First-principles data

formula, case, theory, remark, mean bond length of O bound to 2 cations (at the polarization's negative face) [Å], mean Bader charge of O bound to 2 cations (at the polarization's negative face) [e], mean bond length of O bound to 3 cations (at the polarization's negative face) [Å], mean Bader charge of O bound to 3 cations (at the polarization's negative face) [e], mean bond length of O bound to 4 cations (at the polarization's negative face) [Å], mean Bader charge of O bound to 4 cations (at the polarization's negative face) [e]
unsupported (001) nanosheet comprising 3 cationic layers of orthorhombic Pca21-Hf₀.₅Zr₀.₅O₂, "polar c axis, alternating Hf/Zr planes, (1×2) surface cell, 1 O²⁻ added to the positive face and as many removed from the negative face per 53 Å²", r2SCAN+rVV10, not checked against measurements; it may have no barrier to the lower form; only metastable, 2.00, -1.23, 2.17, -1.33, 2.19, -1.36